## ZnY2SrO5 (Pnma)
r²SCAN results
density ρ: 5.65 g/cm^3
energy above the lowest-energy combination of other phases: 39 meV/atom
cohesive energy per atom: 6.00 eV/atom

## V4Ni3CuTe8 (Pm)
r2SCAN+rVV10 results
mean atomic volume: 22 Å³/atom

## La4As3 (I-43d)
r²SCAN results
mean atomic volume: 28 Å³/atom

## Y2Ca2O5 (C2/m)
r²SCAN results
computed E_g^dir: 4.64 eV